Calculations on CoRh (space group R-3m) ((0001) in-plane biaxial strain of +3%) with PBE yield a strain perpendicular to the (0001) plane of -1.623 %.
Calculations on anti-La2O3-type Mg3Sb2 ((0001) in-plane biaxial strain of -1.5%) with r2SCAN yield a strain perpendicular to the (0001) plane of 0.744 %.
With LDA, we obtain for AsIn3P2 (space group P3m1) ((0001) in-plane biaxial strain of -1%) a strain perpendicular to the (0001) plane of 0.574 %.
With PBE, we obtain for scandium aluminate (space group R32) ((0001) in-plane biaxial strain of +2%) a strain perpendicular to the (0001) plane of -1.481 %.
Calculations on AlAs2In2Sb (space group P3m1) ((0001) in-plane biaxial strain of -0.8%) with PBEsol yield a strain perpendicular to the (0001) plane of 0.487 %.
With PBE, we obtain for Cu2GaInO4 (space group P-3m1) ((0001) in-plane biaxial strain of +1.2%) a strain perpendicular to the (0001) plane of -0.649 %.
Calculations on GaO6Sc3 (space group R3) ((0001) in-plane biaxial strain of -1%) with r2SCAN yield a strain perpendicular to the (0001) plane of 0.928 %.
Calculations on AlGa2InS6 (space group R3) ((0001) in-plane biaxial strain of -1.2%) with PBEsol yield a strain perpendicular to the (0001) plane of 0.930 %.
With r2SCAN, we obtain for S2SnTa (space group P6_3/mmc) ((0001) in-plane biaxial strain of +2%) a strain perpendicular to the (0001) plane of -0.635 %.
Calculations on Mo3ReS4Se4 (space group P-6m2) (+2% biaxial strain in the (0001) plane) with PBE+D3(BJ) yield a strain perpendicular to the (0001) plane of -0.675 %.
With PBE, we obtain for 4H-zinc sulfide (space group P6_3mc) ((0001) in-plane biaxial strain of -3%) a strain perpendicular to the (0001) plane of 1.785 %.
With PBE, we obtain for MoN5Ti4 (space group R-3m) ((0001) in-plane biaxial strain of -2%) a strain perpendicular to the (0001) plane of 1.667 %.
With PBEsol, we obtain for Ag3AuIn (space group R3m) ((0001) in-plane biaxial strain of -3%) a strain perpendicular to the (0001) plane of 2.843 %.
Calculations on KLiNb2O6 (space group R3) ((0001) in-plane biaxial strain of -1%) with PBE yield a strain perpendicular to the (0001) plane of 0.762 %.
With PBEsol, we obtain for silicon diselenide (space group P3_121) ((0001) in-plane biaxial strain of -0.5%) a strain perpendicular to the (0001) plane of 0.098 %.
Calculations on S4TaW (space group P-3m1) ((0001) in-plane biaxial strain of -2.4%) with PBE+D3(BJ) yield a strain perpendicular to the (0001) plane of 0.596 %.